Compound; Space group; Theory; Highest piezoelectric coupling k² for thickness-longitudinal vibration [%]; Piezoelectric charge coefficient d33 along the direction of its maximum [pC/N]; Maximum longitudinal piezoelectric stress coefficient [C/m²]; Highest e31,f of a substrate-clamped film [C/m²]; Maximum longitudinal piezoelectric voltage coefficient [mV m/N]; Largest ratio of the squared effective piezoelectric coefficient e31,f to the absolute permittivity [GPa]
MgS; F-43m; DFT-r2SCAN; 2.1; 5.5; 0.35; 0.31; 93.7; 1.7
Ca₃Te₄Zn; P-43m, #215; r2SCAN+rVV10; 2.2; 17.3; 0.25; 0.29; 243.6; 1.2
enargite-type copper thiophosphate; -; DFT-r2SCAN; 0.3; 1.9; 0.23; 0.18; 20.5; 0.3
stannite Cu₂SiTe₄Zn; -; r2SCAN+rVV10; 0.1; 1.1; 0.09; 0.09; 10.0; 0.1